Computed values

According to DD-r²SCANH with spin-orbit coupling, Ag2 Ga1 In1 S4 [I-4] has an Eg^dir − Eg (DD-r2SCANH) of 0.00 eV.

According to DD-r²SCANH with spin-orbit coupling, Ca3SbI3 [I4132] has an Eg^dir − Eg (DD-r2SCANH) of 0.00 eV.

According to DD-r²SCANH with spin-orbit coupling, wurtzite-derived CdGeN2 has an Eg^dir − Eg (DD-r2SCANH) of 0.00 eV.

According to DD-r²SCANH with spin-orbit coupling, Ga2 O6 Sr3 [I4/mmm] has an Eg^dir − Eg (DD-r2SCANH) of 0.68 eV.

At the DD-r²SCANH with spin-orbit coupling level, orthorhombic CaHfO3 [Pnma] shows an Eg^dir − Eg (DD-r2SCANH) of 0.00 eV.